HSE06 ΔSCF on r2SCAN geometries predicts that a Ga atom (neighbours O at 1.83, 1.85 and 1.96 Å; H at 1.59 Å; nearest metal Ga at 2.86 Å; 1.59 Å from the defect) at an O vacancy holding two H (charge +2; as one H on metal and a hydroxyl; the missing O was bonded to 1 In and 2 Ga; nearest metals Ga at 1.8 Å, In at 2.2 Å, Ga at 2.5 Å, Ga at 3.4 Å and Ga at 3.8 Å) in amorphous oxide with a metal composition of In:Ga:Zn = 2:3:1 (remark: not checked against measurements; a learned potential made the glass; without the cell's charged background, about 0.2 eV higher per unit of positive charge) has a ΔBE(Ga 2p) relative to the Ga mean in the defect-free film of 0.51 eV.